At the r²SCAN level, the (100) surface of BeZn3Se4 [I-42m] (11.0 Å film) shows an electron affinity of 4.85 eV.
According to mBEEF, the (1 0 1) face of Ca₄PtAu [P4/mmm] (slab thickness = 12.1 Å) has a N(E) within ~0.2 eV of EF of 0.342 states/eV per atom.
At the r2SCAN+SOC level, URuB4 [Cmmm] shows a N(E) within ~0.4 eV of EF of 0.805 states/eV per atom.
According to r²SCAN, a neutral Sc antisite on the Y site (Sc_Y) (site 2 of 3) in Y₅Sc₃Sb₈ [R3̄m] (32-atom host supercell, chemical potentials taken from the elemental phases) has a defect formation energy of 0.48 eV.
At the GGA-PBEsol level, a neutral Sc-site vacancy (V_Sc) in Sc₂HfN₂ [R3̄m] (periodic cell with 35 atoms) shows a N(E) within ~0.4 eV of EF of 0.519 states/eV per atom.
According to SevenNet-0 (machine-learned potential), Ti₂CuAl₃ [P6₃/mmc] has a Hill-averaged shear modulus GH of 49.37 GPa, a Hill Young's modulus EH of 130.4 GPa, a C11 of 201.2 GPa, a C12 of 91.62 GPa, a C13 of 82.34 GPa and a C33 of 181.5 GPa.
At the HSE level, a film with its surfaces parallel to the (112̄0) planes of CsReCl₆ (film thickness ~14 Å, plane indexed on the ordered lattice) shows a largest on-site spin moment of 1.372 Bohr magnetons.
According to r²SCAN, the (112̄0) face of CsGeBiBr₆ [P312] (slab thickness = 3.6 Å) has an IP of 6.53 eV.